First-principles data

According to PBE0-D3(BJ)/SMD//B3LYP-D4, the aqueous cleavage of the Si-N bond of Si(OH)3-N(SiH3)2 (a cluster model of silicon nitride) by HCl (3 further explicit waters, etchant at 1 mol/L, its parts already together, direct path with no adduct) (remark: this method missed its lab check; the change with temperature is unreliable; ωB97M-V's Si-N barriers are far below those from measured etch rates) has a log10 of the Eyring rate per bond in s⁻¹ (80 °C, 1 mol/L of preassociated etchant) of 2.0.
According to r²SCAN-D4/SMD//B3LYP-D4, Si(OSiH<sub>3</sub>)(OH)<sub>2</sub>–CH<sub>3</sub> + OH⁻(aq) (Si–C cleavage, low-k SiCOH cluster model) (microsolvated by 3 extra waters, 1 mol/L etchant, associative route) (remark: this method missed its lab check; the change with temperature is unreliable; B3LYP-D4 and ωB97M-V disagree, so the saddle may be misplaced) has a log10 of the Eyring rate per bond in s⁻¹ (80 °C, 1 mol/L of etchant) of -6.6.
At the r²SCAN-D4/SMD//B3LYP-D4 level, F⁻ attack in aqueous solution that breaks the Si–Si bond of Si(OH)F-Si on a (100)-type edge of a ten-atom silicon cage passivated with hydrogen (microsolvated by 3 extra waters, 1 mol/L etchant, associative route) (remark: this method missed its lab check; the change with temperature is unreliable) shows a log10 of the Eyring rate per bond in s⁻¹ (80 °C, 1 mol/L of etchant) of 8.2.
At the ωB97M-V/C-PCM//B3LYP-D4 level, the aqueous cleavage of the Si-C bond of Si(CH2SiH3)(OH)2-CH2SiH3 (a cluster model of SiC or SiCO) by water (helped by H2PO4⁻) (3 further explicit waters, etchant at 1 mol/L, dissociative path) (remark: this method missed its lab check; the change with temperature is unreliable) shows a log10 of the Eyring rate per bond in s⁻¹ (80 °C, 1 mol/L of etchant) of -12.3 and a log10 of the Eyring rate per bond in s⁻¹ (160 °C, 1 mol/L of etchant) of -9.6.
At the ωB97M-V/C-PCM//B3LYP-D4 level, Ge-Ge bond cleavage by aqueous HF in the GeH(SiH<sub>3</sub>)<sub>2</sub>-GeH<sub>3</sub> cluster model of SiGe (3 extra explicit H2O, [etchant] = 1 M, direct route, no adduct) (remark: this method missed its lab check; the change with temperature is unreliable; ωB97M-V's barriers for Ge and SiGe are far above those from measured etch rates) shows a log10 of the Eyring rate per bond in s⁻¹ (80 °C, 1 mol/L of etchant) of -14.9.
At the r²SCAN-D4/SMD//B3LYP-D4 level, the aqueous cleavage of the Sn-O bond of Sn(OH)3-OGa(OH)2(H2O) (a cluster model of an oxide of In, Ga, Zn or Sn, such as IGZO or ITO) by F⁻ (3 further explicit waters, etchant at 1 mol/L, a path on which the metal first binds the new group) (remark: this method missed its lab check; the change with temperature is unreliable; the metal has fewer neighbors than in many solids, so may react far more easily than its film; the metal may hold too few waters; ωB97M-V's barriers on metals are below measured ones; forms with a further bridge, which can be much lower, were left out) shows a log10 of the Eyring rate per bond in s⁻¹ (80 °C, 1 mol/L of etchant) of 5.8.
According to PBE0-D3(BJ)/SMD//B3LYP-D4, the Si(GeH<sub>3</sub>)(OH)<sub>2</sub>-GeH<sub>3</sub> + ClO⁻ reaction in aqueous solution (Si–Ge bond oxidation, SiGe cluster model) (reactants plus 3 explicit H2O, etchant conc. 1 M, multistep oxidative route) (remark: this method missed its lab check; the change with temperature is unreliable; ωB97M-V's barriers for Ge and SiGe are far above those from measured etch rates) has a log10 of the Eyring rate per bond in s⁻¹ (80 °C, 1 mol/L of etchant) of 4.5.
According to ωB97M-V/C-PCM//B3LYP-D4, Cl⁻ attack on a TaO(OH)<sub>2</sub>-OTaO(OH)<sub>2</sub> cluster representing Ta<sub>2</sub>O<sub>5</sub> with Ta–O bond rupture in aqueous medium (3 additional explicit water molecules, 1 M etchant, pathway in which the metal first binds the incoming group) (remark: this method missed its lab check; the change with temperature is unreliable; the metal has fewer neighbors than in many solids, so may react far more easily than its film; the metal may hold too few waters; ωB97M-V's barriers on metals are below measured ones; forms with a further bridge, which can be much lower, were left out) has a log10 of the Eyring rate per bond in s⁻¹ (80 °C, 1 mol/L of etchant) of 1.5.
According to PBE0-D3(BJ)/SMD//B3LYP-D4, the aqueous cleavage of the Sc-O bond of ScF2(H2O)-OSc(OH)2(H2O) (a cluster model of Sc2O3) by OH⁻ (3 further explicit waters, etchant at 1 mol/L, hydrolysis) (remark: this method missed its lab check; the change with temperature is unreliable; the metal has fewer neighbors than in many solids, so may react far more easily than its film; the metal may hold too few waters; ωB97M-V's barriers on metals are below measured ones; forms with a further bridge, which can be much lower, were left out) has a log10 of the Eyring rate per bond in s⁻¹ (80 °C, 1 mol/L of etchant) of 6.0.
At the DLPNO-CCSD(T)/CBS//B3LYP-D4 plus ωB97M-V/SMD solvation level, the aqueous cleavage of the Ge-H bond of GeH(SiH3)2-H (a cluster model of SiGe) by OH⁻ (3 further explicit waters, etchant at 1 mol/L, direct path with no adduct) (remark: this method missed its lab check; the change with temperature is unreliable; ωB97M-V's barriers for Ge and SiGe are far above those from measured etch rates) shows a log10 of the Eyring rate per bond in s⁻¹ (80 °C, 1 mol/L of etchant) of -9.1.
According to PBE0-D3(BJ)/SMD//B3LYP-D4, the aqueous cleavage of the Ti-N bond of Ti(OOH)(OH)2-NHTi(OH)3 (a cluster model of titanium nitride in peroxide) by H2O2 (keeping its O-O bond) (3 additional explicit water molecules, 1 M etchant, pathway in which the metal first binds the incoming group) (remark: this method missed its lab check; the change with temperature is unreliable; the metal has fewer neighbors than in many solids, so may react far more easily than its film; the metal may hold too few waters; ωB97M-V's barriers on metals are below measured ones; forms with a further bridge, which can be much lower, were left out) has a log10 of the Eyring rate per bond in s⁻¹ (80 °C, 1 mol/L of etchant) of 1.9.
According to ωB97M-V/C-PCM//B3LYP-D4, the aqueous cleavage of the Si-O bond of Si(C3H7)(OH)2-OSiH3 (a cluster model of a low-k film or a silane's monolayer) by HF2⁻ (microsolvated by 3 extra waters, 1 mol/L etchant, associative route) (remark: this method missed its lab check; the change with temperature is unreliable; a lower path may exist) has a log10 of the Eyring rate per bond in s⁻¹ (80 °C, 1 mol/L of etchant) of 1.7.
According to PBE0-D3(BJ)/SMD//B3LYP-D4, the aqueous cleavage of the Ge-Ge bond of Ge(GeH3)2F-GeH3 (a cluster model of germanium) by HF (3 further explicit waters, etchant at 1 mol/L, direct path with no adduct) (remark: this method missed its lab check; the change with temperature is unreliable; ωB97M-V's barriers for Ge and SiGe are far above those from measured etch rates) has a log10 of the Eyring rate per bond in s⁻¹ (80 °C, 1 mol/L of etchant) of -11.1.
At the LC-ωPBE-D3(BJ)/SMD//B3LYP-D4 level, the aqueous cleavage of the Si-O bond of Si(OH)3-OSO2OH (a cluster model of SiO2 in sulfuric acid) by OH⁻ (microsolvated by 3 extra waters, 1 mol/L etchant, associative route) (remark: this method missed its lab check; the change with temperature is unreliable) shows a log10 of the Eyring rate per bond in s⁻¹ (80 °C, 1 mol/L of etchant) of 6.9.
At the PBE0-D3(BJ)/SMD//B3LYP-D4 level, the aqueous cleavage of the Si-Si bond of SiH(OH)-SiH2 in the ring SiH(OH)(SiH2)4 (a cluster model of amorphous silicon) by HF2⁻ (3 further explicit waters, etchant at 1 mol/L, associative path) (remark: this method missed its lab check; the change with temperature is unreliable) shows a log10 of the Eyring rate per bond in s⁻¹ (80 °C, 1 mol/L of etchant) of 3.2.
According to PBE0-D3(BJ)/SMD//B3LYP-D4, the bond-cleaving attack of HF, accompanied by HCl, on the Si–N bond of the Si3N4 cluster model Si(NH<sub>2</sub>)<sub>3</sub>-NHSiH<sub>3</sub> in water (microsolvated by 3 additional H2O, c(preassociated etchant) = 1 mol/L, associative path) (remark: this method missed its lab check; the change with temperature is unreliable; probably overstates the barrier, as another protonated group would leave first; ωB97M-V's Si-N barriers are far below those from measured etch rates) has a log10 of the Eyring rate per bond in s⁻¹ (80 °C, 1 mol/L of preassociated etchant) of 3.7.
At the ωB97M-V/C-PCM//B3LYP-D4 level, Ga–O bond cleavage in Ga(OH)<sub>2</sub>(H<sub>2</sub>O)-OGa(OH)<sub>2</sub>(H<sub>2</sub>O) (a cluster model of Ga<sub>2</sub>O<sub>3</sub>) by HF together with H<sub>3</sub>O⁺ in aqueous solution (with 3 extra waters treated explicitly, 1 mol L⁻¹ preassembled etchant, metal first coordinates the incoming group) (remark: this method missed its lab check; the change with temperature is unreliable; the metal has fewer neighbors than in many solids, so may react far more easily than its film; the metal may hold too few waters; ωB97M-V's barriers on metals are below measured ones; forms with a further bridge, which can be much lower, were left out) shows a log10 of the Eyring rate per bond in s⁻¹ (80 °C, 1 mol/L of preassociated etchant) of 3.8.
According to LC-ωPBE-D3(BJ)/SMD//B3LYP-D4, Si-O bond breaking by HF(aq) in SiO<sub>2</sub> modeled as a Si(OSiH<sub>3</sub>)<sub>3</sub>-OH cluster (microsolvated by 3 extra waters, 1 mol/L etchant, associative route) (remark: this method missed its lab check; the change with temperature is unreliable) has a log10 of the Eyring rate per bond in s⁻¹ (80 °C, 1 mol/L of etchant) of 1.9.
According to r²SCAN-D4/SMD//B3LYP-D4, aqueous Ge–H oxidation of germanium, modeled as a Ge(GeH<sub>3</sub>)<sub>2</sub>(OH)-H cluster, with H<sub>2</sub>O<sub>2</sub> as the oxidant (one-step oxidation, [etchant] = 1 M, 3 extra explicit H2O) (remark: this method missed its lab check; the change with temperature is unreliable; B3LYP-D4 and ωB97M-V disagree, so the saddle may be misplaced; ωB97M-V's barriers for Ge and SiGe are far above those from measured etch rates) has a log10 of the Eyring rate per bond in s⁻¹ (80 °C, 1 mol/L of etchant) of -0.3.
At the PBE0-D3(BJ)/SMD//B3LYP-D4 level, the scission of the Si-N bond of Si(NH<sub>2</sub>)<sub>3</sub>-N(SiH<sub>3</sub>)<sub>2</sub> (a Si3N4 model cluster) by NH<sub>2</sub>O⁻ in aqueous solution (microsolvated by 3 extra waters, 1 mol/L etchant, associative route) (remark: this method missed its lab check; the change with temperature is unreliable; ωB97M-V's Si-N barriers are far below those from measured etch rates) shows a log10 of the Eyring rate per bond in s⁻¹ (80 °C, 1 mol/L of etchant) of -2.4.
According to DLPNO-CCSD(T)/CBS//B3LYP-D4 plus ωB97M-V/SMD solvation, the aqueous cleavage of the B-O bond of [BF3-OH]⁻ by HF with H3O⁺ (with 3 extra waters treated explicitly, 1 mol L⁻¹ preassembled etchant, direct pathway involving no adduct) (remark: this method missed its lab check; the change with temperature is unreliable) has a log10 of the Eyring rate per bond in s⁻¹ (80 °C, 1 mol/L of preassociated etchant) of 1.9.
At the LC-ωPBE-D3(BJ)/SMD//B3LYP-D4 level, the aqueous cleavage of the Si-Si bond of SiH2(OH)-SiH2PH2 (a cluster model of phosphorus-doped silicon) by F⁻ (microsolvated by 3 extra waters, 1 mol/L etchant, associative route) (remark: this method missed its lab check; the change with temperature is unreliable) shows a log10 of the Eyring rate per bond in s⁻¹ (80 °C, 1 mol/L of etchant) of 0.8.
According to LC-ωPBE-D3(BJ)/SMD//B3LYP-D4, Si-O bond breaking by H2O, with assistance from NH<sub>3</sub>, in the water-solvated Si(OSiH<sub>3</sub>)<sub>2</sub>F-OSiH<sub>3</sub> cluster model of SiO<sub>2</sub> (microsolvated by 3 extra waters, 1 mol/L etchant, associative route) (remark: this method missed its lab check; the change with temperature is unreliable) has a log10 of the Eyring rate per bond in s⁻¹ (80 °C, 1 mol/L of etchant) of 2.3.
At the r²SCAN-D4/SMD//B3LYP-D4 level, the aqueous cleavage of the Ge-Ge bond of Ge(SiH3)2(OH)-GeH3 (a cluster model of SiGe) by F⁻ (3 further explicit waters, etchant at 1 mol/L, direct path with no adduct) (remark: this method missed its lab check; the change with temperature is unreliable; ωB97M-V's barriers for Ge and SiGe are far above those from measured etch rates) shows a log10 of the Eyring rate per bond in s⁻¹ (80 °C, 1 mol/L of etchant) of -6.5.
At the LC-ωPBE-D3(BJ)/SMD//B3LYP-D4 level, In–O bond cleavage in In(OH)F(H<sub>2</sub>O)-OIn(OH)<sub>2</sub>(H<sub>2</sub>O) (a cluster model of In<sub>2</sub>O<sub>3</sub>) by H<sub>2</sub>O<sub>2</sub> in aqueous solution with the reagent's O–O bond left intact (3 additional explicit water molecules, 1 M etchant, pathway in which the metal first binds the incoming group) (remark: this method missed its lab check; the change with temperature is unreliable; the metal has fewer neighbors than in many solids, so may react far more easily than its film; the metal may hold too few waters; ωB97M-V's barriers on metals are below measured ones; forms with a further bridge, which can be much lower, were left out) shows a log10 of the Eyring rate per bond in s⁻¹ (80 °C, 1 mol/L of etchant) of 5.1.
At the PBE0-D3(BJ)/SMD//B3LYP-D4 level, F⁻ attack on a Zr(OH)<sub>2</sub>F-OZr(OH)<sub>3</sub> cluster representing ZrO<sub>2</sub> with Zr–O bond rupture in aqueous medium (3 additional explicit water molecules, 1 M etchant, pathway in which the metal first binds the incoming group) (remark: this method missed its lab check; the change with temperature is unreliable; the metal has fewer neighbors than in many solids, so may react far more easily than its film; the metal may hold too few waters; ωB97M-V's barriers on metals are below measured ones; forms with a further bridge, which can be much lower, were left out) shows a log10 of the Eyring rate per bond in s⁻¹ (80 °C, 1 mol/L of etchant) of 5.2.
At the PBE0-D3(BJ)/SMD//B3LYP-D4 level, the Si-O bond-breaking step in wet etching of low-k SiCOH (modeled by the Si(CH<sub>3</sub>)<sub>3</sub>-OSiH<sub>3</sub> cluster) by HF in water (microsolvated by 3 extra waters, 1 mol/L etchant, associative route) (remark: this method missed its lab check; the change with temperature is unreliable) shows a log10 of the Eyring rate per bond in s⁻¹ (80 °C, 1 mol/L of etchant) of -5.2.
According to LC-ωPBE-D3(BJ)/SMD//B3LYP-D4, the splitting of Si(OSiH<sub>3</sub>)<sub>2</sub>(SiH<sub>3</sub>)-SiH<sub>3</sub> (a cluster standing in for silicon buried under its native oxide film) at its Si-Si bond by OH⁻ dissolved in water (microsolvated by 3 extra waters, 1 mol/L etchant, associative route) (remark: this method missed its lab check; the change with temperature is unreliable; rough, as its top isn't a saddle) has a log10 of the Eyring rate per bond in s⁻¹ (80 °C, 1 mol/L of etchant) of 5.2.
According to LC-ωPBE-D3(BJ)/SMD//B3LYP-D4, Si–Ge bond oxidation by peracetic acid in water (SiH(GeH<sub>3</sub>)(SiH<sub>3</sub>)–GeH<sub>3</sub> cluster model of SiGe) (one-step oxidation, [etchant] = 1 M, 3 extra explicit H2O) (remark: this method missed its lab check; the change with temperature is unreliable; ωB97M-V's barriers for Ge and SiGe are far above those from measured etch rates) has a log10 of the Eyring rate per bond in s⁻¹ (80 °C, 1 mol/L of etchant) of -9.9.
According to r²SCAN-D4/SMD//B3LYP-D4, Ge–Si bond oxidation in Ge(SiH<sub>3</sub>)<sub>2</sub>(OH)-SiH<sub>3</sub> (SiGe cluster model) by aqueous H<sub>2</sub>O<sub>2</sub> (reactants plus 3 explicit H2O, etchant conc. 1 M, multistep oxidative route) (remark: this method missed its lab check; the change with temperature is unreliable; ωB97M-V's barriers for Ge and SiGe are far above those from measured etch rates) has a log10 of the Eyring rate per bond in s⁻¹ (80 °C, 1 mol/L of etchant) of 1.4.
At the LC-ωPBE-D3(BJ)/SMD//B3LYP-D4 level, Si-O bond breaking by HF(aq) in SiO<sub>2</sub> modeled as a Si(OH)<sub>3</sub>-OSiF<sub>3</sub> cluster (microsolvated by 3 extra waters, 1 mol/L etchant, associative route) (remark: this method missed its lab check; the change with temperature is unreliable) shows a log10 of the Eyring rate per bond in s⁻¹ (80 °C, 1 mol/L of etchant) of 4.3.
According to r²SCAN-D4/SMD//B3LYP-D4, the aqueous cleavage of the Si-O bond of Si(OH)2-O in the ring Si(OH)2O(Si(OH)2O) (a cluster model of strained SiO2) by acid hydrolysis with H3O⁺ (microsolvated by 3 extra waters, 1 mol/L etchant, associative route) (remark: this method missed its lab check; the change with temperature is unreliable; the vibrations don't confirm a saddle; probably too high, as the hydronium must stay beside the bond) has a log10 of the Eyring rate per bond in s⁻¹ (80 °C, 1 mol/L of etchant) of 5.0 and a log10 of the Eyring rate per bond in s⁻¹ (160 °C, 1 mol/L of etchant) of 4.6.